First-principles data

4H-SiC in No. 186, O replacing C next to S replacing C, 4H polytype, charge 0, C1 symmetry, atom: the defect's O, with 2 Si as neighbours / r2SCAN meta-GGA (remark: the structure may be metastable in r2SCAN) / largest eigenvalue of the on-site force-constant matrix (all other atoms held fixed) 47.3 eV/Å² / self-force constant along the middle principal axis with the rest of the lattice frozen 9.72 eV/Å² / self-force constant along the softest principal axis with the rest of the lattice frozen 4.29 eV/Å²
diamond cubic Si, substitutional Au next to interstitial Li, charge -2, C3v symmetry, atom: the defect's Li, with 1 Au and 9 Si as neighbours / r2SCAN meta-GGA / largest eigenvalue of the on-site force-constant matrix (all other atoms held fixed) 5.81 eV/Å² / self-force constant along the middle principal axis with the rest of the lattice frozen 3.76 eV/Å² / self-force constant along the softest principal axis with the rest of the lattice frozen 3.71 eV/Å²
cubic Y<sub>2</sub>O<sub>3</sub>, Al replacing Y next to a native O interstitial, charge -2, C1 symmetry, atom: the defect's O, with 1 Al, 3 Y and 6 O as neighbours / r2SCAN meta-GGA / largest eigenvalue of the on-site force-constant matrix (all other atoms held fixed) 27.2 eV/Å² / self-force constant along the middle principal axis with the rest of the lattice frozen 15.6 eV/Å² / self-force constant along the softest principal axis with the rest of the lattice frozen 13.7 eV/Å²
hexagonal La2O3 in P-3m1, Si on La's site next to interstitial O, charge -1, at a 4-fold site of O, C1 but nearly Cs symmetry, atom: the defect's O, with 1 Si, 3 La and 7 O as neighbours / r2SCAN meta-GGA (remark: the structure may be metastable in r2SCAN) / largest eigenvalue of the on-site force-constant matrix (all other atoms held fixed) 34.5 eV/Å² / self-force constant along the middle principal axis with the rest of the lattice frozen 9.00 eV/Å² / self-force constant along the softest principal axis with the rest of the lattice frozen 7.38 eV/Å²
o-HfO<sub>2</sub> in No. 29, C replacing O, charge -2, at a 4-fold site of O, C1 symmetry, atom: the defect's C, with 4 Hf as neighbours / r2SCAN meta-GGA / largest eigenvalue of the on-site force-constant matrix (all other atoms held fixed) 29.6 eV/Å² / self-force constant along the middle principal axis with the rest of the lattice frozen 22.4 eV/Å² / self-force constant along the softest principal axis with the rest of the lattice frozen 19.8 eV/Å²
cubic Sc<sub>2</sub>O<sub>3</sub>, Mg replacing Sc next to N replacing O, charge +1, C1 symmetry, atom: the defect's N, with 1 O, 1 Mg and 2 Sc as neighbours / r2SCAN meta-GGA / largest eigenvalue of the on-site force-constant matrix (all other atoms held fixed) 28.7 eV/Å² / self-force constant along the middle principal axis with the rest of the lattice frozen 7.56 eV/Å² / self-force constant along the softest principal axis with the rest of the lattice frozen 5.26 eV/Å²
monoclinic Ga<sub>2</sub>O<sub>3</sub>, N replacing O next to Ti replacing Ga, charge 0, at a 3-fold site of O and a 6-fold site of Ga, Cs symmetry, atom: the defect's N, with 1 Ti and 2 Ga as neighbours / r2SCAN meta-GGA / largest eigenvalue of the on-site force-constant matrix (all other atoms held fixed) 37.2 eV/Å² / self-force constant along the middle principal axis with the rest of the lattice frozen 26.6 eV/Å² / self-force constant along the softest principal axis with the rest of the lattice frozen 6.26 eV/Å²
h-BN in P63/mmc, Be on B's site next to N on B's site, at the measured lattice, charge +1, Cs symmetry, atom: the defect's N, with 3 N as neighbours / r2SCAN meta-GGA / largest eigenvalue of the on-site force-constant matrix (all other atoms held fixed) 70.8 eV/Å² / self-force constant along the middle principal axis with the rest of the lattice frozen 57.7 eV/Å² / self-force constant along the softest principal axis with the rest of the lattice frozen 19.3 eV/Å²